Simulation summary

crystal  space group  method  net magnetic moment μ [μB/atom]
WVSe2Te2  P3m1  rev-vdW-DF2  0.14